NaCl-type SnS was studied in r²SCAN+rVV10, where its formation energy equals -0.44 eV/atom. In experiments on SnS (Pnma), the formation enthalpy is -100 kJ/mol (298 K).
Ti19Ge2S36 (space group P-3m1) was studied in r²SCAN, where its formation energy equals -1.45 eV/atom.